First-principles data

| compound | functional | E − E$_{initial}$ [eV] |
|---|---|---|
| Si: silicon with 1 B and 1 C added, in charge state +1, structure 1a8c9e | PBEsol | -2.34 |